DFT results

Crystal	Space group	Functional	Result
Rb2LuBr4Cl	P4/mmm	GGA-PBE	E$_f$ -1.9 eV atom⁻¹
CaGeSiO$_5$	C2/c	r²SCAN	D$_{calc}$ 4.24 g/cm3; cohesive energy 5.85 eV atom⁻¹